Simulation summary

Compound, Space group, Method, N(E_F) with SOC [per eV per atom]
Ba2Mg6Sn3, P-62m, r2SCAN, 0.33
VSbTe4, C2/m, r2SCAN+rVV10, 0.38
Tl2SeF, P4/nmm, r2SCAN+rVV10, 0.15
GeAsTe3, P21/m, r2SCAN+rVV10, 0.37
NbPd12Sn3, P4/mmm, r2SCAN, 0.19
SnRh8Y3, R3m, r2SCAN, 0.69
Y2Sc4C3Bi3, C2/c, r2SCAN, 0.33
Zr5GeBi2, Pbam, r2SCAN, 0.62